## Cu5SnTh (100) (#62)
r2SCAN+rVV10 results
surface formation energy: 1.74 J m-2

## Bi2PTe3I2Br (Cm), (010) surface
r2SCAN+rVV10 results
surface formation energy: 0.48 J m-2

## C4Sc3 (110) (#83)
r²SCAN results
surface formation energy: 1.43 J m-2

## NaO3V (31-2) (#9)
r2SCAN+rVV10 results
surface formation energy: 0.68 J m-2